DFT results

RbLi2BiCl6 (R-3)
functional: r2SCAN meta-GGA
remark: doubtful
mh* (harmonic average over directions): 3.725 m_0

MgSe2Zn (Cm, monoclinic)
functional: r2SCAN meta-GGA
mh* (harmonic average over directions): 0.420 m_0
maximum phonon frequency at Γ (simulation cell): 303.9 1/cm